[PBEsol] iron adatom on tungsten (100) (remark: the same calculation in r2SCAN+rVV10 missed its lab check on metal adatoms): adsorption energy from the free atom (negative if bound) = -5.651 eV
[binary-encounter-Bethe (BEB) theory on G0W0 levels//ωB97X-D3(BJ)] gaseous GeCp(OH), name: (cyclopentadienyl)(hydroxo)germanium (remark: not checked against measurements): electron energy at the peak of the ionization cross section = 70 eV
[LAK on r2SCAN geometries] amorphous Ga-Zn-O with Ga:Zn = 5:1, O atom (bonded to 3 Ga; 3.07 Å from the defect) at an O vacancy (charge +2; the missing O was bonded to 2 Ga and 1 Zn; nearest metals Ga at 1.6 Å, Ga at 2.4 Å, Zn at 2.8 Å, Ga at 3.4 Å and Ga at 3.6 Å) (remark: such values missed their lab check; a learned potential made the glass): quadrupole coupling C_Q of ¹⁷O = 4.12 MHz
[RPBE//rev-vdW-DF2] reaction Zr(CH2)(CH3)Cp2* → Zr(CH3)Cp2* + CH2* on Al-terminated D023-ZrAl3(110) (remark: the barrier may be too low, as DFT didn't follow the whole path): activation barrier from the adsorbed reactant = 0.83 eV
[r2SCAN ΔSCF] diamond cubic Si (No. 227), Ge–Te complex (Ge_Si–Te_Si), charge 0, atom: Si with 3 Si at 2.34 Å and 1 Te at 2.63 Å, 2.6 Å from the defect (remark: such values missed their lab check; one k-point can split like atoms by about 0.3 eV; the frozen core may make Si's shifts 10 to 20% too large; less sure, as charge may have moved towards the hole): core-level Si 2p binding-energy shift (relative to the perfect crystal) = 0.28 eV, final-state (screening) part of the Si 2p shift (relative to the perfect crystal) = -0.37 eV
[r2SCAN ΔSCF] 4H-SiC (P63mc), As on Si's site next to P on Si's site, 4H polytype, charge 0, on the Si site with 4 C at 1.88 to 1.89 Å and the Si site with 4 C at 1.89 to 1.90 Å, atom: P with 4 C at 1.67 to 1.94 Å, part of the defect (remark: such values missed their lab check, which had only other elements): core-level P 2p binding-energy shift (relative to P on Si's site at charge +1) = -1.33 eV, initial-state part of the P 2p shift (relative to P on Si's site at charge +1) = -1.16 eV, final-state (screening) part of the P 2p shift (relative to P on Si's site at charge +1) = -0.17 eV
[PBEsol ΔSCF on r2SCAN+rVV10 geometries] SiO2 (amorphous, 4.1 surface OH per nm²), Cl atom (in Cl2Ta; bonded to Ta) of the adsorbed product of the step O-H* + (O)2TaCl3* → (O)3TaCl2* + HCl (earlier: TaCl5 binds at O-H and loses Cl as HCl, then the grafted group loses Cl as HCl to another O-H), adsorption density 0.69 nm⁻² (remark: not checked against measurements; one small patch, and a learned potential made the glass; the surface is metastable, as it has a lower form; the product may have lower forms): core-level Cl 2p3/2 binding-energy shift (relative to Cl bonded to Ta in gaseous TaCl5, a mean over 5 such atoms) = -0.25 eV
[r2SCAN+rVV10] adsorbed Fe monomer at a type-B step (triangular microfacet) on Cu(111): distance to the nearest Cu atom (at the step's foot) = 2.39 Å, Bader charge (at the step's foot) = 0.39 e, magnitude of its Hirshfeld spin moment (at the step's foot) = 3.36 μB
[RPBE] Bi at the Mo(001)/TiN(001) coincidence interface, A = 0.79 nm² per solute, coincidence lattice of 8:9 surface meshes, azimuthal rotation 45°, TiN strained by -0.7% and -0.7% (remark: not checked against measurements; an idealized interface, with no sites tried inside the TiN): segregation energy from a substitutional site in bulk Mo (negative if bound) (most stable site) = -1.99 eV
[LC-ωPBE-D3(BJ)/SMD//B3LYP-D4 with no outer waters] aqueous conversion of [Mn(C3H3O4)(H2O)4]⁺ (octahedral, sextet, ligand bound by 2 carboxyl O, protonated at carboxyl O) to [Mn(C3H3O4)(H2O)5]⁺ (octahedral, sextet, ligand bound by 1 carboxyl O, protonated at carboxyl O), balanced by liquid water; ligand, in any protonation state: malonate (remark: not checked against measurements): standard Gibbs energy change at 25 °C = 6.2 kJ/mol
[r2SCAN on r2SCAN+rVV10 geometries] Fe_Ti–V_O defect complex at the 180° (110) domain wall in tetragonal PbTiO3, a = a(SrTiO3), b = b(SrTiO3), q = +1, (0.5, 0.5, 0.5) + (0.5, 0.5, 0) in non-polar parent-cell units, 91 Å² of wall per defect (remark: not checked against measurements; the wall slides freely from some places; uncorrected for its images' field, which can attract the wall): highest overall climb for the wall to pass the defect (easier direction) = 0.539 eV, highest overall climb for the wall to pass the defect (harder direction) = 0.862 eV
[HSE06] wurtzite AlN, W dopant on an Al site (W_Al), charge -1, spin 2, about Cs symmetry, nucleus: N with 3 Al at 1.83 to 1.86 Å and 1 W at 2.16 Å, 2.16 Å from the atom with the most spin, mean of 2 alike (remark: sensitive to the k-mesh): principal ¹⁴N hyperfine value (smallest in size) = 2.11 MHz, principal ¹⁴N hyperfine value (middle in size) = 3.08 MHz, principal ¹⁴N hyperfine value (largest in size) = 3.78 MHz, core-polarization part of the isotropic ¹⁴N hyperfine coupling = -1.03 MHz
[RPBE] Ru (Fm-3m), under a constant hydrostatic pressure of 8 GPa, in tension along [111], other stresses relaxed, stress and strain counted from the hydrostatic state (remark: past the first instability in r2SCAN): true tensile stress (at 5% tensile strain) = 25.7 GPa, true tensile stress (at 7.5% tensile strain) = 35.2 GPa, true tensile stress (at 10% tensile strain) = 42.4 GPa, true tensile stress (at 12.5% tensile strain) = 47.6 GPa, true tensile stress (at 15% tensile strain) = 50.8 GPa, true tensile stress (at 17.5% tensile strain) = 52.4 GPa
[r2SCAN] amorphous In-Zn-O with In:Zn = 1:2, O atom (bonded to 1 In and 3 Zn; 2.72 Å from the defect) at an O vacancy holding one H (charge -1; as H on metal; the missing O was bonded to 3 In and 2 Zn; nearest metals In at 1.8 Å, Zn at 2.1 Å, In at 2.3 Å, In at 2.8 Å and Zn at 2.9 Å) (remark: not checked against measurements; a learned potential made the glass; it may ionize in a larger cell; metals trap two of the electrons, and in HSE06 such forms are almost never as stable as charge +1; without the cell's charged background, about 0.2 eV higher per unit of positive charge; with the core hole its sign may differ): initial-state O 1s binding-energy shift (relative to its element's mean in the defect-free film) = 0.07 eV, initial-state O 1s binding-energy shift (relative to the same atom without the defect) = -0.01 eV
[ωB97M-V//ωB97X-D3(BJ)] gas-phase reaction Al(C2H5)2F + HF → Al(C2H5)F2 + C2H6 (remark: this method missed its lab check on activation energies): activation enthalpy at 298 K (from separated reactants, singlet path) = -26.5 kJ/mol
[r2SCAN-D4/SMD//B3LYP-D4] Mo–O bond cleavage in MoO2(OH)-OMoO2OH (a cluster model of MoO3) by HF in aqueous solution, 6 extra explicit H2O, [etchant] = 1 M, incoming ligand coordinates to the metal first (remark: this method missed its lab check; the change with temperature is unreliable; the metal has fewer neighbors than in many solids, so may react far more easily than its film; the metal may hold too few waters; ωB97M-V's barriers on metals are below measured ones; forms with a further bridge, which can be much lower, were left out): log10 of the Eyring rate per bond in s⁻¹ (80 °C, 1 mol/L of etchant) = 7.0
[r2SCAN+rVV10] short-circuited Pt(111)/Hf0.5Zr0.5O2(111)/Pt(111) capacitor with the film in the ferroelectric Pca2_1 phase, 6 cation planes thick, ordered alloy, fcc Pt strained to fit the film, abrupt single-domain model, polarization counted from cubic fluorite, polarized from bottom to top, with one O vacancy just under cation plane 3 from the bottom (by its place in the cubic fluorite), on a site that is threefold in the bulk, one per 45 Å², neutral cell (remark: not checked against measurements; an electrode reconstructed; the defect may be spread over several sites): distance from the emptied site to the nearest Zr (after relaxation) = 2.48 Å, distance from the emptied site to the nearest O (after relaxation) = 1.87 Å, distance from the emptied site to the nearest Hf (after relaxation) = 2.07 Å
[RPBE at r2SCAN's lattice] MgO (No. 225), B–Sc complex (B_Mg–Sc_Mg), charge +2, Cs symmetry, local vibrational mode: the 2nd highest of 4 (remark: its lab check passed, but had no case like this): harmonic wavenumber = 1122 cm-1
[LAK on r2SCAN geometries] amorphous In-Ga-Zn oxide (In:Ga:Zn = 1:3:6), Ga atom (bonded to 4 O; 2.86 Å from the defect) at interstitial H (charge -1; as H on metal; nearest metals Zn at 1.7 Å, Zn at 1.7 Å, Ga at 2.9 Å, Zn at 3.1 Å and Ga at 3.4 Å) (remark: such values missed their lab check; a learned potential made the glass; usually not the lowest form at this charge): quadrupole coupling C_Q of ⁷¹Ga = -26.6 MHz
[HISS] zinc-blende CdTe (F-43m), Os on Cd's site, net spin 2 μB at charge 0 and 3 μB at charge -1 (remark: the spin is unsure; a lower electronic state was found; such values missed their lab check): relaxation energy (charge 0, from the geometry of charge -1) = 0.22 eV, Huang Rhys factor (charge 0, from the geometry of charge -1) = 22, effective phonon energy (charge 0, along the 0/-1 configuration coordinate) = 9 meV, relaxation energy (charge -1, from the geometry of charge 0) = 0.23 eV, Huang Rhys factor (charge -1, from the geometry of charge 0) = 23, effective phonon energy (charge -1, along the 0/-1 configuration coordinate) = 9 meV
[r2SCAN+rVV10] InGaZnO4 (amorphous, 6.9 surface OH per nm²), surface O atom (bonded to Zn and Ga, and to Ga of the adsorbate; 0.5 Å below the adsorbate-free surface's top heavy atom) beside intact adsorbed Ga(NMe2)3, adsorption density 0.86 nm⁻² (remark: one small patch, and a learned potential made the glass; the surface is metastable, as it has a lower form; a bond of the surface opens): bond length O-Zn = 1.89 Å, bond length O-Ga = 1.94 Å, bond length O-Ga (to the adsorbate) = 1.85 Å
[ωB97M-V/SMD//B3LYP-D4] aq. reaction producing GeH3(OH) + Ge(OH)2(GeH3)2 from H2O + Ge(OH)(GeH3)2(OGeH3), 1 M in pure H2O, no dissociation, no explicit solvent waters (remark: checked against only a few measurements): Gibbs energy of reaction at 25 °C = -5.1 kJ/mol, electronic energy of reaction = 11.5 kJ/mol
[PBEsol on HSE06 geometries] HfO2 (No. 29), Ta dopant on a Hf site (Ta_Hf), charge -2, spin 1/2, about C1 symmetry, nucleus: Hf with 7 O at 2.04 to 2.24 Å, 3.38 Å from the atom with the most spin (remark: this charge is never the stable one; the electron may be partly the host's own): net spin on the atom (in its Voronoi cell) = 0.013 electrons
[DD-PBE0 on HSE06 geometries] tetragonal rutile SnO2, Mn dopant on a Sn site (Mn_Sn), charge 0, spin 3/2, about D2h symmetry, nucleus: Mn with 6 O at 1.94 to 1.96 Å, part of the defect and with the most spin (remark: not checked against measurements): quadrupole coupling eQVzz/h of ⁵⁵Mn = -7.60 MHz
[HSE06 ΔSCF on r2SCAN geometries] zinc-blende InP, Re dopant on an In site (Re_In), charge 0, atom: P with 1 Re at 2.30 Å and 3 In at 2.61 Å, 2.3 Å from the defect (remark: such values missed their lab check, which had only other elements; one k-point can split like atoms by about 0.3 eV): core-level P 2p binding-energy shift (relative to the perfect crystal) = 0.18 eV
[rev-vdW-DF2] β-Si3N4(0001) covered with NH2 (6.0 nm⁻²) and NH (6.0 nm⁻²), band of the twist of CH2 bonded to C and Si (mixed with the rock of CH3 bonded to C; the lower in wavenumber of 2 such; one mode per cell) at the reacting site after the step N-H* + Si(nPr)Cl3 → N-Si(nPr)Cl2* + HCl, cell area 1.5 nm² (remark: not checked against measurements; the product may have lower forms): infrared intensity (per cell, field normal to the surface) = 18 km/mol
[r2SCAN] NbAl3 (No. 139), Sb dopant on an Al site (Sb_Al), lowest-energy inequivalent site, rich limits bounded by the elemental phases or spontaneous vacancy formation, competing compounds not considered (remark: not checked against measurements): solution energy (Nb-rich, Sb from bulk Sb) = 0.62 eV, solution energy (Al-rich, Sb from bulk Sb) = 1.26 eV
[HSE06] O_i near the interfaces of the HfO2/SiO2/Si(001) stack, 0.6 Å into the Si from interface 1, the upper (001) face of Si against SiO2, bonded to 2 Si at charge 0 (remark: one site in one model; shallow levels aren't counted; the defect moves or rebonds away from this site): stable charge across the gap of Si = 0.00 e
[HSE06 on r2SCAN geometries] amorphous In-Zn-O with In:Zn = 2:1, In atom (bonded to 5 O; 3.20 Å from the defect) at an O vacancy (charge +2; the missing O was bonded to 3 In; nearest metals In at 1.9 Å, In at 2.2 Å, In at 2.5 Å, In at 3.0 Å and In at 3.2 Å) (remark: such values missed their lab check, which had only other elements; a learned potential made the glass): quadrupole coupling C_Q of ¹¹⁵In = 359 MHz
[r2SCAN] Ti2AlC (No. 194), bound P–vacancy pair, with the vacancy on the Al site,, P adjacent to 6 Ti and 6 Al: shortest P-Ti distance = 2.81 Å, shortest P-Al distance = 3.18 Å, distance of P from the nearest ideal Al site (a vacated one) = 0.00 Å
[r2SCAN ΔSCF on HSE06 geometries] pseudomorphic Si0.5Ge0.5/Si(001), Ge atom (bonded to 3 Si at 2.40 to 2.67 Å and 1 Ge at 2.52 Å; 2.1 Å from the defect's centre; 6.0 Å into the Si0.5Ge0.5 from the interface) at a Ge vacancy (charge -2; 4.9 Å into the Si0.5Ge0.5 from the interface) in a stack (remark: atoms' shifts narrowly missed their lab check; one small model of the interface): core-level Ge 2p binding-energy shift (relative to the mean line inside the Si0.5Ge0.5 without the defect) = -0.89 eV
[harmonic transition-state theory on RPBE//rev-vdW-DF2] the reaction CO2* → CO* + O* on Ir(111) precovered with 3.9 CO per nm², 1.03 nm² cell (remark: the reactant is unbound in this method, so this means little): log10 of the forward rate constant in s⁻¹ (200 °C) = -3.1, log10 of the forward rate constant in s⁻¹ (300 °C) = -0.7, log10 of the forward rate constant in s⁻¹ (400 °C) = 1.0